{"formula": "SrCd2Sb2", "sg": "No. 164", "case": "(11-20)-oriented surface, 9.6 Å film", "xc": "DFT (PBEsol)", "conduction band minimum below the vacuum level [eV]": 3.1}
{"formula": "calcium nitride hydride", "sg": "No. 164", "case": "(10-10)-oriented surface, 6.0 Å film", "xc": "DFT-LDA", "calculated energy gap [eV]": 1.9}